With r²SCAN+rVV10, we obtain for Cd3SeTe2 in Imm2, #44 (-0.75% equibiaxial strain in (010)) a mean electron effective mass of 0.09 m_e.
With DFT-LDA, we obtain for cubic K3Sb (under 4 GPa pressure) a mean electron effective mass of 0.17 m_e.
Calculations on a 2D sheet of SrBiO2F with LAK yield a mean electron effective mass of 0.22 m_e.
With DFT (PBE), we obtain for Be2YN2Cl in P-6m2 (-1.6% biaxial strain in the (0001) plane) a mean electron effective mass of 0.99 m_e.
Calculations on Rb2HgF4 in I4/mmm, #139 (under 0.5 GPa pressure) with AM05 yield a mean electron effective mass of 0.61 m_e.
Calculations on Hf2SiN4 in I-42d, #122 (+2.4% equibiaxial strain in (001)) with DFT (PBE) yield a mean electron effective mass of 0.62 m_e.
Calculations on CaCl2-type CaBr2 (+1% [010] uniaxial strain, lateral dimensions fixed) with GLLB-SC yield a mean electron effective mass of 0.36 m_e.
With DFT (PBEsol), we obtain for LuRbTe2 in I4/mcm, #140 a mean electron effective mass of 0.84 m_e.
Calculations on MgCdZn2S4 in P3m1, #156 (uniaxial strain ε = -1% along [0001]) with DFT (PBE) yield a mean electron effective mass of 0.18 m_e.
With DFT (PBEsol), we obtain for Al5P3As2 in R3m, #160 (+3% equibiaxial strain in (0001)) a mean electron effective mass of 0.33 m_e.
Calculations on MgZnSSe in P3m1, #156 with GLLB-SC yield a mean electron effective mass of 0.18 m_e.
In experiments on BP (F-43m), the electron mass is 0.67 m_e (zincblende, 300 K). With WC, we obtain for zinc-blende BP a mean electron effective mass of 0.31 m_e.